Computed values

1. orthorhombic Cu2AuAg (space group Pmm2, No. 25): SevenNet-0 (machine-learned potential) atomic volume 15.3 Å³ per atom
2. orthorhombic Bi2Mn2Al2O9 (space group Pbam, No. 55): PBE+U atomic volume 13.6 Å³ per atom